Calculated properties

DFT (LDA) predicts that IrAl(11$\bar{2}$0) (#166) (8.4 Å thick layer) has a work function of 4.72 eV.

DFT (LDA) predicts that Zn$_3$SiSe (#156) has a volume of 18.1 Å³ per atom.

DFT (PBEsol) gives Ge substituting for Sb in CaMg2Sb2 (P-3m1) (8.33% Ge) a lattice constant a of 4.623 Å, a lattice constant c of 7.419 Å, a mean distance from the doped site to its 7 nearest neighbours of 2.869 Å and a change in volume per atom of -1.443 %.

DFT (PBE) gives ordered Na$_{0.5}$Li$_{0.5}$NbO$_3$ (#146) a theoretical widest gap near the Fermi level of 3.236 eV and a theoretical gap between filled and empty levels of 3.236 eV.